Simulation summary

[HSE06 ΔSCF on r2SCAN geometries] amorphous In-Ga-Zn oxide (In:Ga:Zn = 2:3:1), O atom (neighbours Ga at 1.85 Å (which has 4 O), Ga at 1.86 Å (4 O), In at 2.13 Å (5 O); 3.92 Å from the defect) at an O vacancy (charge 0; the missing O was bonded to 1 In and 3 Ga; nearest metals In at 1.8 Å, Ga at 2.0 Å, Ga at 2.3 Å, Ga at 2.3 Å and Zn at 3.5 Å) (remark: not checked against measurements; a learned potential made the glass): E_B(O 1s) − ⟨E_B(O 1s, defect-free film)⟩ = 0.43 eV